Calculated properties

a substrate-free Hf0.5Zr0.5O2 film with a thickness of 6 cation layers, cut parallel to the (001) plane of the polar Pca21 crystal (c polar axis, Hf and Zr ordered in alternate planes, 1×2 lateral cell, 2 pairs of OH⁻ (positive face) and H⁺ (negative face), 2 In at Hf sites plus 1 O vacancy per 53 Å² cell, dopants in the surface cation layer of the positive face) was studied in PBEsol on r2SCAN+rVV10 geometries (remark: the same calculation in r2SCAN+rVV10 missed its lab check; includes a lasting rearrangement of the host; includes a rearrangement of a face with the dopants in the middle), where its In dopant segregation energy referenced to the mid-film position, negative for favorable segregation equals -0.225 eV per In.